* atomic P on the ferromagnetically ordered Ni(100) surface, 1.8 P atoms per nm², energetically preferred site: rev-vdW-DF2 height of P above the clean surface's top atoms 1.29 Å, distance from P to the nearest Ni 2.18 Å, Bader charge of P -0.09 e, change in the slab's magnetic moment -1.6 μB
* P* on Si/Ti-terminated TiSi(210), axes b < c < a, 1.0 P atoms/nm², most stable site: rev-vdW-DF2 height of P above the clean surface's top atoms 1.20 Å, distance from P to the nearest Si 2.30 Å, distance from P to the nearest Ti 2.40 Å, Bader charge of P -0.93 e